Crystal & Symmetry & System & Functional & Surface energy γ [J/m2] \\
\hline
(10$\bar{1}$)-oriented Y$_6$GaTe$_3$Se$_2$ surface & No. 12 & - & r2SCAN+rVV10 & 0.74 \\
CaTi(BO3)2 & R-3 & (01-12) surface & r2SCAN & 0.77 \\